| compound | space group | system | method | formation energy [eV/atom] | experiment |
|---|---|---|---|---|---|
| La2Mo3O12 | C2/c | - | r2SCAN+U | -2.64 | formation enthalpy -4324 kJ/mol (monoclinic) |
| cubic Cu6CrO8 | Fm-3m, #225 | - | r2SCAN+U | -0.95 | - |
| cubic Tl3PaF8 | Pm-3m, #221 | - | r2SCAN | -3.05 | - |
| orthorhombic MnOs | Pmma, #51 | - | r2SCAN | -0.06 | - |
| hexagonal AgBi | P63/mmc, #194 | - | r2SCAN+rVV10 | 0.12 | - |
| tetragonal CaRu2As2 | I4/mmm, #139 | - | r2SCAN+rVV10 | -0.73 | - |
| monoclinic VTcOF5·4H2O | P21, #4 | - | r2SCAN+U+rVV10 | -1.73 | - |
| cubic Ca6VO8 | Fm-3m, #225 | - | HSE06 | -2.95 | - |
| tetragonal RbIn4 | I4/mmm, #139 | - | r2SCAN | -0.24 | - |
| NaCl-type strontium oxide | - | - | r2SCANh | -2.97 | formation enthalpy -592 kJ/mol (NaCl type, 298 K) |
| orthorhombic Ti4MoCo | Amm2, #38 | - | r2SCAN | -0.14 | - |
| rhombohedral SrCeN2 | R-3m, #166 | - | r2SCAN | -1.40 | - |
| tetragonal Ti4Os5Al | P4/mmm, #123 | - | r2SCAN | -0.76 | - |
| orthorhombic CoPTe | Pbca, #61 | - | r2SCAN | -0.29 | - |
| NiAs-type IrSb | - | - | r2SCAN | -0.23 | - |
| hexagonal LaPt6Ga4 | P-6m2, #187 | - | r2SCAN | -0.87 | - |
| hexagonal CaSc2O | P63/mmc, #194 | spin polarisation off | r2SCAN | -1.39 | - |
| tetragonal MgAu2SnS4 | P-42m, #111 | - | r2SCAN | -0.47 | - |
| orthorhombic V3CAs | Cmcm, #63 | - | PBEsol | -0.60 | - |
| trigonal Fe4AlGe | P3m1, #156 | - | r2SCAN | 0.01 | - |
| monocalcium aluminate-II | - | - | r2SCAN | -3.32 | formation enthalpy -2326.3 kJ/mol (298.15 K) |
| orthorhombic Si2Se | Cmcm, #63 | - | r2SCAN | -0.20 | - |
| cubic RbTl2Bi | Fm-3m, #225 | - | r2SCAN+rVV10 | -0.23 | - |
| orthorhombic NaInO | Cmcm, #63 | - | r2SCAN | -1.29 | - |
| cubic TiMnFe4 | F-43m, #216 | - | r2SCAN | -0.12 | - |
| cubic VRuBe4 | F-43m, #216 | - | r2SCAN | -0.47 | - |
| tetragonal Sc4SiS3 | I4/mmm, #139 | - | r2SCAN | -1.82 | - |
| SmMn2Ge2 | I4/mmm | - | r2SCAN | -0.62 | - |
| orthorhombic NbAu | Pmmn, #59 | - | r2SCAN | -0.13 | - |
| Zr2TiN3 | Immm | - | r2SCAN | -1.89 | - |
| cubic Cu3Ni4ZrO12 | Im-3, #204 | - | r2SCAN | -1.29 | - |
| orthorhombic ReIrBe | Ima2, #46 | spin polarisation off | r2SCAN | -0.26 | - |